Rh4CaKAs4 (Cmmm)
functional: r2SCAN
E_form: -0.7 eV atom⁻¹

Au5HgKS4 (P2/m)
functional: r2SCAN
E_form: -0.3 eV atom⁻¹